Computed values

| Crystal | Space group | System | Method | Remark | Formation energy [eV/atom] |
|---|---|---|---|---|---|
| Hg5S4Se | R3m | - | r2SCAN+D4 | doubtful: it includes the strain energy of another functional's geometry | -0.22 |
| hexagonal FeGe | - | - | DFT (LDA) | - | -0.15 |
| tetragonal In₂Pb₃O₅F₂ | I4/mmm, No. 139 | - | SevenNet-l3i5 (machine-learned potential) | - | -1.53 |
| tetragonal NbHfBa₂O₆ | P4/mmm, No. 123 | - | SevenNet-0 (machine-learned potential) | - | -3.09 |
| SrCaSn2O6 | P4/mmm | - | DFT (LDA) | - | -2.49 |
| rhombohedral AlGa₃N₃As | R3m, No. 160 | - | DFT (PBEsol) | - | -0.45 |
| Li2CoCrF7 | C2/m | - | PBE+U | - | -2.85 |
| rhombohedral GaPbNi₄Mn₂ | R3̄m, No. 166 | - | MACE-MPA-0 (machine-learned potential) | - | -0.09 |
| Ag5BiS4 | Cmc21 | - | DFT (LDA) | doubtful: it includes the strain energy of another functional's geometry | -0.14 |
| monoclinic Cu₃CsS₂ | C2/m, No. 12 | - | PET-OMat-S (machine-learned potential) | - | -0.46 |
| orthorhombic SnZnAu₂Se₄ | Aem2, No. 39 | - | DFT (PBEsol) | - | -0.16 |
| trigonal NiMnAs₂ | P3̄m1, No. 164 | - | DFT (r2SCAN) | not the ground state; doubtful: it includes the strain energy of another functional's geometry | -0.34 |
| monoclinic Fe₃RuV₂P₁₂ | P2/m, No. 10 | - | DFT (PBE) | - | -0.45 |
| Ga4AlAs5 | I-4 | - | PET-MAD-S 1.6+D3(BJ) (machine-learned potential) | - | -0.47 |
| hexagonal Zr₅HfN₆ | P6̄m2, No. 187 | - | DFT (PBE) | doubtful: it includes the strain energy of another functional's geometry | -1.71 |
| tetragonal LuB₄ | P4/mbm, No. 127 | - | PET-MAD-S 1.6 (machine-learned potential) | - | -0.62 |
| Hf4Nb2CN5 | P-3m1 | - | MACE-MPA-0 (machine-learned potential) | - | -1.42 |
| rhombohedral Fe₂CO | R3̄m, No. 166 | spins ferromagnetic | DFT (PBEsol) | doubtful: it includes the strain energy of another functional's geometry | -0.24 |
| trigonal SnNbTe₄ | P3m1, No. 156 | - | LDA+SOC | doubtful: it includes the strain energy of another functional's geometry | -0.13 |
| tetragonal Co₄Mn₅V | P4/mmm, No. 123 | - | PET-OMat-S (machine-learned potential) | - | -0.07 |
| PtSn4 | Ccce | - | DFT (r2SCAN) | doubtful: it includes the strain energy of another functional's geometry | -0.23 |
| AgSbSSe | R3m | - | DFT (PBE) | doubtful: it includes the strain energy of another functional's geometry | -0.07 |
| La3Ti2N3O4 | Immm | - | DFT (PBE) | - | -2.48 |
| hexagonal ZrHfN₂ | P6̄m2, No. 187 | - | RPBE | doubtful: it includes the strain energy of another functional's geometry | -1.49 |